Computed values

HSE06 predicts that W substituting for Hf paired with an O interstitial in baddeleyite-type HfO$_{2}$ (charge +1, spin 1/2, about C1 symmetry, nucleus: O with 3 Hf at 2.05 to 2.11 Å, 4.35 Å from the atom with the most spin) (remark: this charge is never the stable one; the sign means little, as η is near 1) has a quadrupolar coupling constant χ of oxygen-17 of 0.92 MHz and an asymmetry parameter η of 0.95. r2SCAN gives N substituting for O paired with a H interstitial in cubic In$_{2}$O$_{3}$ (N↑ − N↓ equivalent to 1 μB at q = +1 and 0 μB at q = 0, higher-lying local minimum at q = 0) (remark: one charge is never the lowest (negative U); such values missed their lab check) a structural relaxation energy of the q = +1 state from the atomic positions of the q = 0 state of 0.76 eV, a S (q = +1, from the q = 0 geometry) of 23, an effective vibrational energy ħΩ of the charge +1 state along the +1/0 configuration coordinate of 28 meV, a structural relaxation energy of the q = 0 state from the atomic positions of the q = +1 state of 0.94 eV, a S (q = 0, from the q = +1 geometry) of 24 and an effective vibrational energy ħΩ of the charge 0 state along the +1/0 configuration coordinate of 35 meV. r2SCAN gives an O atom (bonded to 2 In and 1 Ga; 2.50 Å from the defect) at an O vacancy (charge +2; the missing O was bonded to 4 In; nearest metals In at 2.5 Å, In at 2.6 Å, In at 2.7 Å, In at 2.8 Å and Ga at 2.9 Å) in amorphous In-Ga-O with In:Ga = 3:1 (remark: such values missed their lab check; a learned potential made the glass) a ¹⁷O NMR quadrupolar coupling parameter C_Q of 3.74 MHz and an electric field gradient asymmetry parameter of 0.16. rev-vdW-DF2 gives adsorbed HCl on the Si-terminated (111) surface of NiSi$_{2}$ at a preadsorbed Si coverage of 10.4 atoms nm⁻² (surface cell area 1.15 nm²) (remark: this method missed its lab check on clean surfaces) an E$_{ads}$ (negative if bound) of -0.40 eV and an E$_{ads}$ − E$_{ads}$(clean surface), positive if weaker of -0.21 eV. rev-vdW-DF2 on r2SCAN+rVV10 geometries gives one H2 molecule in amorphous silicon nitride with excess silicon and 13 at.% incorporated H (SiN:H, simulated as Si$_{52}$N$_{56}$H$_{16}$) (at one cell's bottleneck, in a ring of 7 Si and 5 N atoms, centred 1.3 Å from the nearest atom of the undisturbed glass, closest contact H to H 1.54 Å) (remark: not checked against measurements; the glass is a bond-switching model) a permeation energy barrier ΔE$_{perm}$ (top of the easiest pathway through the glass, with the free gas as zero) of 2.54 eV and a diffusion barrier (highest point on the lowest-barrier path through the glass, relative to the lowest-energy site) of 2.70 eV. LAK ΔSCF on r2SCAN geometries predicts that a Ga atom (neighbours O at 1.82, 1.83, 1.83 and 1.89 Å; nearest metal Ga at 3.31 Å; 2.41 Å from the defect) at interstitial H (charge +1; as a hydroxyl; nearest metals Ga at 2.4 Å, Ga at 2.5 Å, Ga at 3.2 Å, Ga at 3.2 Å and In at 3.5 Å) in amorphous indium gallium zinc oxide with an atomic ratio of In:Ga:Zn = 2:3:1 (remark: not checked against measurements; a learned potential made the glass; includes a lasting rearrangement of the glass; without the cell's charged background, about 0.2 eV higher per unit of positive charge) has a gallium 2p core-level binding energy minus its mean value in the film without defects of 0.06 eV. HSE06 + transition-state theory with a kT/h prefactor predicts that an As DB (neighbors: 2 Ga, 1 Al) near the Al$_{2}$O$_{3}$/GaAs(001) interface (As-terminated GaAs) (1.0 Å into the GaAs from interface 2, the lower As-terminated (001) face of GaAs against Al2O3, total charge +1, reaction: among the atoms of As-H, a step that breaks As-H and forms As-H and As-As) (remark: one path at one site in one model; a more direct path may be much lower; not checked against measurements) has a log10(k$_{f}$/s⁻¹) with zero-point energy correction at 125 °C of 0.7 and a log10(k$_{f}$/s⁻¹) with zero-point energy correction at 400 °C of 5.9. transition-state theory with Eckart tunneling on ωB97M-V//ωB97X-D3(BJ) predicts that the homogeneous gas-phase protolytic reaction between TaI$_{5}$ and H$_{2}$O$_{2}$ producing Ta(OOH)I$_{4}$ and HI (remark: this method missed its lab check on rates) has a high-pressure-limit log₁₀(reaction efficiency per collision) at 100 °C of -8.2, a high-pressure-limit log₁₀(reaction efficiency per collision) at 200 °C of -7.7, a high-pressure-limit log₁₀(reaction efficiency per collision) at 300 °C of -7.3 and a high-pressure-limit log₁₀(reaction efficiency per collision) at 400 °C of -6.9.